DFT results

r2SCAN+rVV10 run on bare monoclinic HfO2(001), surface Hf atom (bonded to 6 O; 0.8 Å below the adsorbate-free surface's top heavy atom) beside intact adsorbed SiH4, coverage 0.95 per nm² (remark: the surface is metastable, as it has a lower form; at best metastable, as a reacted form is lower; a bond of the surface opens) finished: shortest Hf–O bond length = 2.03 Å, longest Hf–O bond = 2.21 Å